DFT results

compound & functional & remark & result \\
\hline
P63/mmc ScAl3C3(0001) on R-3m KLaO2(0001) & r²SCAN+rVV10 with HSE06 band edges & - & band offset VBM(film) − VBM(substrate) 4.99 eV; band offset CBM(film) − CBM(substrate) 0.59 eV \\
phosphorene/CdI$_{2}$ vdW heterojunction & r²SCAN+rVV10 & - & areal binding energy 13.18 meV/Å²; van der Waals gap 3.653 Å; interfacial dipole step ΔV 0.088 eV \\
TaNi2Ga on GaAs(110) & r²SCAN with HSE06 band edges & this method failed its lab check & Φ$_{Bn}$ 0.53 eV; Φ$_{Bp}$ 0.69 eV \\
orthorhombic TiSi(210)/tetragonal WSi$_{2}$(001) & r²SCAN+rVV10 & - & work of interfacial separation 2.65 J m⁻²; shortest nearest-neighbor distance across the interface 2.26 Å; work function of the film minus that of the substrate -0.14 eV \\
orthorhombic Al$_{2}$TiO$_{5}$(010) covered by fcc Cu(110) & r²SCAN+rVV10 with HSE06 band edges & this method failed a lab check: a barrier's change between two metals on one substrate & Φ$_{Bn}$ 0.55 eV; Φ$_{Bp}$ 4.17 eV \\
hexagonal InGaO$_{3}$(10-12)/cubic YN(100) stack & r²SCAN+rVV10 with HSE06 band edges & - & band offset VBM(film) − VBM(substrate) -2.14 eV; band offset CBM(film) − CBM(substrate) 0.09 eV \\
AlN–InAlN (31.25% In) heterointerface, strained to GaN (0001) & HSE06 with spin–orbit coupling & - & band offset CBM(second layer) − CBM(first layer) -1.616 eV; computed bandgap of the first layer 5.080 eV; computed bandgap of the second layer 2.908 eV \\
LaSi/Si(001) interface, with Pt segregation & r2SCAN & - & interface energy 0.16 J m⁻² \\
AlAs0.625P0.375/Ge on Ge(110) & HSE06 with spin–orbit coupling & this method failed a lab check: barrier for electrons & band offset CBM(second layer) − CBM(first layer) 0.114 eV \\
tetragonal CdZnTe$_{2}$(100) [zincblende (110)] covered by orthorhombic NiSi(111) & r²SCAN+rVV10 with HSE06 band edges & this method failed a lab check: a barrier's change between two metals on one substrate & Φ$_{Bn}$ 0.69 eV; Φ$_{Bp}$ 0.84 eV \\
hexagonal Mg(0001)/trigonal Pd$_{3}$P$_{2}$S$_{8}$(0001) & r²SCAN+rVV10 & - & shortest nearest-neighbor distance across the interface 2.38 Å; interface dipole barrier -1.13 eV \\
monoclinic SrBiO$_{3}$(010)/cubic TiNiSn(110) & r²SCAN+rVV10 & - & work of interfacial separation 3.69 J m⁻²; shortest nearest-neighbor distance across the interface 1.83 Å; interface dipole barrier -0.42 eV \\